When Ni3Pt4W2 (C2/m, no. 12) is calculated with r2SCAN, the cell volume per atom is 13.7 A^3/atom.